First-principles data

r2SCAN+rVV10 predicts that a free-standing (100) film of 8 cation layers cut from anatase (I41/amd) TiO2 (2×1 cell, with 4 HCl taken up on each face per 72 Å² cell) (remark: not checked against measurements) has a change from the bulk in the spacing between cation layers 1 and 2 (counted from the surface, mean of both faces) of 5.7 %, a change from the bulk in the spacing between cation layers 2 and 3 (counted from the surface, mean of both faces) of -3.7 %, a change from the bulk in the spacing between cation layers 3 and 4 (counted from the surface, mean of both faces) of 3.0 % and a change from the bulk in the spacing between cation layers 4 and 5 (counted from the surface, mean of both faces) of -2.2 %. r2SCAN+rVV10 gives the reaction O-H* + Hf(MeCp)2Me(OMe) → O-Hf(MeCp)2(OMe)* + CH4 (Hf(MeCp)2Me(OMe) = methoxo(methyl)bis(methylcyclopentadienyl)hafnium) on amorphous Ta2O5 with 4.7 OH per nm² (1.27 nm² cell) (remark: one patch of a glass that a learned potential made; the slab has a lower form) a length of the new Hf-O bond in the product of 1.97 Å. PBEsol gives a surface step running in the [010] direction on the (100) facet with aluminum termination of NiAl intermetallic in No. 221 (single-height step on vicinal (301) with 8.6 Å wide terraces, no reconstruction, PBEsol lowest-energy edge at midpoint chemical potentials, minimum coordination number 8 at Al, Al-deficient by 0.5 atoms per repeat unit with respect to the bulk and terraces, at the Al site with coordination number 9 within 2.98 Å) an outward displacement from the bulk site (normal to the vicinal surface) of -0.01 Å and a mean change in its bond lengths from the bulk of -0.8 %. transition-state theory on ωB97M-V//PBE0-D3(BJ) predicts that the gas-phase reaction SiH2Br2 + HF → SiHFBr2 + H2 (remark: not checked against measurements; the barrier from the reactants' complex may be much higher) has a log10 of the rate per molecule in s⁻¹ under 100 Pa of the co-reactant (200 °C) of -10.7, a log10 of the rate per molecule in s⁻¹ under 100 Pa of the co-reactant (300 °C) of -8.3 and a log10 of the rate per molecule in s⁻¹ under 100 Pa of the co-reactant (400 °C) of -6.5.